Computed values

| Formula | Symmetry | Case | Functional | Remark | Adsorption energy of CO calculated with the RPBE functional [eV] |
|---|---|---|---|---|---|
| orthorhombic hafnium aluminum nitride (Hf4AlN2) | No. 63 | (130) surface plane | RPBE | - | -2.068 |
| BiRhSe | P213 | (100) surface | RPBE | - | -1.35 |
| orthorhombic terbium palladium germanide (TbPd2Ge) | No. 62 | - | RPBE | −1.25 eV on another face | -0.83 |
| tetragonal molybdenum silicide (Mo2Si) | No. 140 | - | RPBE | −1.84 eV and −2.12 eV on other faces | -1.86 |